Computed values

Formula, Space group, Case, Method, Remark, Result
PdSi, "Pnma, no. 62", "cleavage fracture on (001) planes, MnP-type structure, axes b < a < c, cut between atomic planes 0.89 Å apart, with Si outermost on both sides", RPBE on rescaled r2SCAN geometries, not checked against measurements, Griffith work of fracture after relaxation in a 1×1 in-plane cell (both fracture surfaces together) 2.72 J m⁻²; unrelaxed work of separation (both surfaces combined) 2.88 J m⁻²; maximum traction under rigid separation (estimated at the r2SCAN peak-traction opening) 20.7 GPa
AlAs, F-43m, "cleavage on the (111) plane, cut between atomic planes 2.46 Å apart, with Al outermost on one side and As on the other", r2SCAN+rVV10 on r2SCAN geometries, not checked against measurements; may depend on the slab's thickness, Griffith work of fracture after relaxation in a 1×1 in-plane cell (both fracture surfaces together) 3.27 J m⁻²; unrelaxed work of separation (both surfaces combined) 3.38 J m⁻²
Pd₂Al₃, "P-3m1, no. 164", "cleavage fracture on (10-10) planes, D513 structure, cut between atomic planes 1.22 Å apart, with Al outermost on one side and Pd and Al on the other, reconstructed in a cell of 5.16 × 8.43 Å", DFT-r2SCAN, not checked against measurements, relaxed work of separation W_sep for the lowest-energy structure found with r2SCAN (both surfaces combined) 3.06 J m⁻²
Ir, Fm-3m, "cleavage through a sheet of Cr on Ir sites in the (111) plane, 3.91 Cr per nm² or 1 per 4 primitive cells of the plane, neutral cell, cut between atomic planes 2.22 Å apart", DFT-r2SCAN, not checked against measurements; r2SCAN probably overstates the clean faces' magnetism, ideal work of separation to form two relaxed surfaces 5.22 J m⁻²
Mo, "Im-3m, no. 229", "brittle cleavage along a (100) sheet of Ir solutes occupying Mo lattice sites, 2.52 Ir per nm² or 1 per 4 primitive cells of the plane, neutral cell, cut between atomic planes 1.58 Å apart", RPBE on rescaled r2SCAN geometries, not checked against measurements; may be of another magnetic state, ideal work of separation to form two relaxed surfaces 5.35 J m⁻²
GaAs, "F-43m, no. 216", "cleavage fracture on (111) planes, cut between atomic planes 2.46 Å apart, with Ga outermost on one side and As on the other", r2SCAN+rVV10 on r2SCAN geometries, not checked against measurements; may depend on the slab's thickness, Griffith work of fracture after relaxation in a 1×1 in-plane cell (both fracture surfaces together) 2.93 J m⁻²; unrelaxed work of separation (both surfaces combined) 2.96 J m⁻²
IrSi, "Pnma, no. 62", "cleavage fracture on (001) planes, MnP-type structure, axes b < a < c, cut between atomic planes 0.79 Å apart, with Si outermost on both sides", DFT-r2SCAN, not checked against measurements; r2SCAN probably overstates the clean faces' magnetism, Griffith work of fracture after relaxation in a 1×1 in-plane cell (both fracture surfaces together) 4.79 J m⁻²; unrelaxed work of separation (both surfaces combined) 5.22 J m⁻²; ideal cleavage strength (rigid separation) 36.2 GPa; critical opening δ_c at peak cohesive stress 0.52 Å; rigid W_sep per broken bond 0.98 eV
ZrN, "Fm-3m, no. 225", "cleavage fracture on (210) planes, cut between atomic planes 1.03 Å apart, with Zr and N outermost on both sides", RPBE on rescaled r2SCAN geometries, not checked against measurements, Griffith work of fracture after relaxation in a 1×1 in-plane cell (both fracture surfaces together) 3.64 J m⁻²; unrelaxed work of separation (both surfaces combined) 4.39 J m⁻²; maximum traction under rigid separation (estimated at the r2SCAN peak-traction opening) 31.5 GPa
FePt, "P4/mmm, no. 123", "cleavage fracture on (001) planes, L10 structure, cut between atomic planes 1.86 Å apart, with Fe outermost on one side and Pt on the other", r2SCAN on rescaled PBEsol geometries, not checked against measurements, "Griffith work of fracture after relaxation in a 1×1 in-plane cell (both fracture surfaces together) 4.73 J m⁻²; unrelaxed work of separation (both surfaces combined) 4.82 J m⁻²; critical cleavage stress σ_c for rigid separation, estimated at the PBEsol peak-stress opening 32.6 GPa"
Rh, "Fm-3m, no. 225", "(111) cleavage through a layer of interstitial H, 15.99 H per nm² or 1 per primitive cell of the plane, neutral cell, cut between atomic planes 2.19 Å apart", r2SCAN+rVV10 on r2SCAN geometries, not checked against measurements, ideal work of separation to form two relaxed surfaces 3.29 J m⁻²
LiF, "Fm-3m, no. 225", "cleavage fracture on (210) planes, cut between atomic planes 0.89 Å apart, with Li and F outermost on both sides, reconstructed in a cell of 3.99 × 8.92 Å", PBEsol on rescaled r2SCAN geometries, not checked against measurements, relaxed work of separation W_sep for the lowest-energy structure found with r2SCAN (both surfaces combined) 1.044 J m⁻²
HfSe2, P-3m1, "cleavage on the (10-10) plane, 1T polytype, cut between atomic planes 1.08 Å apart, with Se outermost on both sides", r2SCAN+rVV10, not checked against measurements, Griffith work of fracture after relaxation in a 1×1 in-plane cell (both fracture surfaces together) 1.503 J m⁻²; unrelaxed work of separation (both surfaces combined) 2.07 J m⁻²; ideal cleavage strength (rigid separation) 13.8 GPa; critical opening δ_c at peak cohesive stress 0.56 Å; rigid W_sep per broken bond 1.51 eV